Computed values

r²SCAN+rVV10 run on bare Mo(110), full inhibitor layer of trimethylamine (bound by NMe3 → C3H8N* + ½ H2), 1.54 nm² cell, 3.3 molecules per nm² (remark: this method missed its lab check on layers' densities and losses; its electronic state is in doubt) finished: mean reaction energy, ΔE_rxn, per molecule = -1.06 eV, reaction energy for re-adsorption of the most weakly bound molecule = -0.71 eV
r²SCAN+rVV10 run on a-Al2O3 with a surface OH coverage of 7.2 per nm², full inhibitor layer of 1,2,4-triazole (bound by triazole + OH* → C2H2N3* + H2O), inhibitor coverage 2.7 nm⁻² (molecules), 1.11 nm² cell (remark: this method missed its lab check on layers' densities and losses; another form might fill its gaps; one patch of a glass that a learned potential made; sensitive to the site; some protons have moved; the slab has a lower form) finished: mean reaction energy, ΔE_rxn, per molecule = -0.47 eV, reaction energy for re-adsorption of the most weakly bound molecule = -0.34 eV
r²SCAN+rVV10 run on bare TiN(100) surface, full inhibitor layer of imidazole (bound by imidazole → C3H3N2* + ½ H2), inhibitor coverage 3.9 nm⁻² (molecules), 1.78 nm² cell (remark: this method missed its lab check on layers' densities and losses) finished: mean reaction energy, ΔE_rxn, per molecule = -1.14 eV, reaction energy for re-adsorption of the most weakly bound molecule = -1.35 eV
r²SCAN+rVV10 run on a-Si3N4 slab terminated by NH2 (4.3 nm⁻²) and NH (4.3 nm⁻²), full inhibitor layer of butanethiol (bound by BuSH + NH2* → C4H9S* + NH3), inhibitor coverage 2.6 nm⁻² (molecules), 1.16 nm² cell (remark: this method missed its lab check on layers' densities and losses; one patch of a glass that a learned potential made; the slab has a lower form; this layer may not form) finished: mean reaction energy, ΔE_rxn, per molecule = -0.38 eV, reaction energy for re-adsorption of the most weakly bound molecule = -0.41 eV
r²SCAN+rVV10 run on bare Cu(111), full inhibitor layer of 1-hexyne (bound by BuCCH → C6H9* + ½ H2), 1.48 nm² cell, 6.1 molecules per nm² (remark: this method missed its lab check on layers' densities and losses) finished: mean reaction energy, ΔE_rxn, per molecule = -1.18 eV, reaction energy for re-adsorption of the most weakly bound molecule = -1.47 eV
rev-vdW-DF2//r²SCAN+rVV10 run on bare W(110) surface, full inhibitor layer of butylamine (bound by BuNH2 → C4H10N* + ½ H2), inhibitor coverage 6.1 nm⁻² (molecules), 1.48 nm² cell (remark: r2SCAN+rVV10 missed its lab check on layers' densities and losses; this form may be reached only by further steps) finished: mean reaction energy, ΔE_rxn, per molecule = -1.48 eV, reaction energy for re-adsorption of the most weakly bound molecule = -0.93 eV
HSE06-D3(BJ)//r²SCAN+rVV10 run on a-HfO2 with a surface OH coverage of 6.7 per nm², full inhibitor layer of acetic acid (bound by AcOH + OH* → C2H3O2* + H2O), inhibitor coverage 6.7 nm⁻² (molecules), 1.19 nm² cell (remark: r2SCAN+rVV10 missed its lab check on layers' densities and losses; one patch of a glass that a learned potential made) finished: mean reaction energy, ΔE_rxn, per molecule = -0.32 eV, reaction energy for re-adsorption of the most weakly bound molecule = 0.10 eV
optB88-vdW//r²SCAN+rVV10 run on methylated a-SiO2 (SiOCH model) with 2.8 Si-CH3 and 1.4 OH per nm², full inhibitor layer of FC6H4NH2 (bound by FC6H4NH2 → C6H5NF* + H*, opening a bond of the surface), inhibitor coverage 3.4 nm⁻² (molecules), 1.45 nm² cell (remark: r2SCAN+rVV10 missed its lab check on layers' densities and losses; one patch of a glass that a learned potential made; the slab may have a lower form; this layer may not form) finished: mean reaction energy, ΔE_rxn, per molecule = -0.68 eV, reaction energy for re-adsorption of the most weakly bound molecule = -0.54 eV
RPBE//r²SCAN+rVV10 run on bare Ru(0001) surface, full inhibitor layer of acetylacetone (enol) (bound by Hacac → C5H7O2* + ½ H2), inhibitor coverage 2.5 nm⁻² (molecules), 1.57 nm² cell (remark: r2SCAN+rVV10 missed its lab check on layers' densities and losses) finished: mean reaction energy, ΔE_rxn, per molecule = 0.47 eV, reaction energy for re-adsorption of the most weakly bound molecule = 0.75 eV